MgIn2O4 (space group Imma), (110) surface | r2SCAN meta-GGA | E_surf 1.37 J/m²
Ag₂HgSiTeS₃ (space group Cm), neutral v_Ag, under silver-rich conditions | r2SCAN+rVV10 | energy of formation 0.27 eV
Zr₆ZnGa (space group Pm3̄), (1 1 1) slab | r2SCAN meta-GGA | E_surf 1.78 J/m²
ZnInAsSe (space group R3m), (11-20) surface | r2SCAN+rVV10 | electron affinity (semilocal DFT) 4.55 eV | semilocal ionisation potential IP = E_vac − EV 5.17 eV
UMn (space group Fd3̄m), (1 1 0) slab | the study of adsorption in BEEF-vdW (on RPBE's structures) | BEEF-vdW error estimate for E_ads(H) 0.09 eV | σ(E_ads) of CH₃ from the BEEF-vdW ensemble 0.16 eV | BEEF-vdW ensemble uncertainty in the adsorption energy difference between H and CH₃ 0.09 eV
Fe2Co5 (space group C2/m), (20-3) surface | BEEF-vdW, on RPBE's structures | energy of adsorption Ead of oxygen at the BEEF-vdW level -0.57 eV
ZnXe₇I₈F₅₆ (space group C2/m), (1 1 1̄) slab | r2SCAN+rVV10 | E_surf 0.18 J/m²
Zn(C4H6N2)(HPO3) (space group P212121) | r2SCAN+rVV10 | formation enthalpy -0.64 eV atom⁻¹
NaGaCl4 (space group P212121), (001) surface | r2SCAN+rVV10 | E_surf 0.13 J/m²
Y2Zn3Ge (space group Pmc21) | r2SCAN meta-GGA | incompressibility 81 GPa
HgZn₂Se₂S (space group Cmc2₁) | r2SCAN+rVV10 | G-modulus 24 GPa | Young's modulus E 64 GPa
Sr₂₄Hf₅SnO₃₆ (space group P3̄) | r2SCAN meta-GGA | incompressibility 97 GPa
HgSbAs (space group P3m1) | r2SCAN+rVV10 | net magnetic moment μ 0.00 μB per atom
Ni₅GeSe₂ (space group I4/mmm) | r2SCAN meta-GGA | incompressibility 43 GPa
Al₂Te₃ (space group Cc) | the study of doping limits (r2SCAN, against HSE06's band edges) | n-type pinning energy below the CBM 0.49 eV | EF − EV at the p-type doping limit -0.17 eV | larger of the n-type and p-type doping limits 0.49 eV
ScNbB₃ (space group Cmcm), (1 5 0) slab | r2SCAN meta-GGA | electron work function 3.63 eV